{"compound": "Ni3ZnPt2", "space_group": "C2/m", "method": "DFT (PBE)", "mean density of states in a window of roughly ±0.4 eV centred on EF [states/eV per atom]": 1.205, "DOS spin polarization near EF [%]": -37.39, "largest on-site spin moment [μ_B]": 0.472, "directionally averaged bare plasma frequency [eV]": 4.435, "direction-averaged ρλ [10⁻¹⁶ Ω m²]": 8.944}
{"compound": "CV2", "system": "slab model of the (10-10) surface, thickness of about 10 Å, with substitution of the outermost V by W", "method": "DFT (PBEsol)", "mean density of states in a window of roughly ±0.2 eV centred on EF [states/eV per atom]": 0.587}
{"compound": "ordered PdGe0.5Si0.5", "space_group": "No. 4", "method": "DFT (PBEsol)", "a-axis lattice constant [angstrom]": 4.963, "b lattice parameter [angstrom]": 4.719, "unit-cell edge length c [angstrom]": 5.113, "mass per unit volume [g/cm³]": 8.750, "average distance from each atom to its closest neighbor [angstrom]": 2.483, "lattice angle β of the conventional cell [deg]": 96.37}
{"compound": "IrPd", "space_group": "No. 166", "system": "(10-11) face, 4.8 Å slab", "method": "DFT (PBE)", "vacuum work function [eV]": 5.19}
{"compound": "InAlPSb", "space_group": "P3m1", "system": "(11-20) surface, 8.5 Å film", "method": "DFT (PBE)", "VBM depth below vacuum [eV]": 4.86}
{"compound": "potassium iodide (KI)", "system": "slab model of the (001) surface, thickness of about 11 Å, with substitution of the outermost K by Cs", "method": "DFT (PBEsol)", "VBM depth below vacuum [eV]": 5.03}
{"compound": "B2 CoAl", "space_group": "Pm-3m", "system": "neutral Co vacancy, 32-atom cell", "method": "DFT (PBE)", "remark": "doubtful: the average over energy may be far from the value at the Fermi level itself, and can even change the other way", "mean density of states in a window of roughly ±0.4 eV centred on EF [states/eV per atom]": 0.463}
{"compound": "TiGe3O8", "space_group": "Immm", "method": "MACE-MPA-0 (machine-learned potential)", "remark": "doubtful: the cell and its end members may not have kept one structure", "ΔE_mix vs. P42/mnm GeO2 and P42/mnm TiO2 [meV per atom]": 15.43}